{"formula": "Cu3Ag", "sg": "P63/mmc", "xc": "DFT-r2SCAN", "mean atoms-in-molecules (AIM) basin volume for Cu [Å3]": 12.0, "mean atoms-in-molecules (AIM) basin volume for Ag [Å3]": 15.9}
{"formula": "Magnéli phase Ti₉O₁₇", "xc": "r2SCAN+U", "mean atoms-in-molecules (AIM) basin volume for Ti [Å3]": 7.1, "mean atoms-in-molecules (AIM) basin volume for O [Å3]": 12.4}
{"formula": "monoclinic Cr₃MoSe₈", "sg": "No. 6", "xc": "r2SCAN+rVV10", "mean atoms-in-molecules (AIM) basin volume for Cr [Å3]": 10.1, "mean atoms-in-molecules (AIM) basin volume for Mo [Å3]": 13.8, "mean atoms-in-molecules (AIM) basin volume for Se [Å3]": 24.9}
{"formula": "monoclinic CsCaMnCl₅", "sg": "No. 15", "xc": "r2SCAN+U+rVV10", "mean atoms-in-molecules (AIM) basin volume for Cs [Å3]": 38.4, "mean atoms-in-molecules (AIM) basin volume for Ca [Å3]": 13.2, "mean atoms-in-molecules (AIM) basin volume for Mn [Å3]": 14.3, "mean atoms-in-molecules (AIM) basin volume for Cl [Å3]": 36.2}
{"formula": "Y2RuAl3", "sg": "R-3m", "xc": "DFT-r2SCAN", "mean atoms-in-molecules (AIM) basin volume for Y [Å3]": 16.0, "mean atoms-in-molecules (AIM) basin volume for Ru [Å3]": 29.2, "mean atoms-in-molecules (AIM) basin volume for Al [Å3]": 17.9}
{"formula": "SrZr2F11", "sg": "Ibam", "xc": "DFT-r2SCAN", "mean atoms-in-molecules (AIM) basin volume for Sr [Å3]": 16.3, "mean atoms-in-molecules (AIM) basin volume for Zr [Å3]": 9.7, "mean atoms-in-molecules (AIM) basin volume for F [Å3]": 15.7}
{"formula": "orthorhombic ScReGe₂", "sg": "No. 55", "xc": "DFT-r2SCAN", "mean atoms-in-molecules (AIM) basin volume for Sc [Å3]": 10.9, "mean atoms-in-molecules (AIM) basin volume for Re [Å3]": 19.0, "mean atoms-in-molecules (AIM) basin volume for Ge [Å3]": 18.2}
{"formula": "orthorhombic CaPdSn₄", "sg": "No. 65", "xc": "DFT-r2SCAN", "mean atoms-in-molecules (AIM) basin volume for Ca [Å3]": 15.1, "mean atoms-in-molecules (AIM) basin volume for Pd [Å3]": 20.1, "mean atoms-in-molecules (AIM) basin volume for Sn [Å3]": 29.7}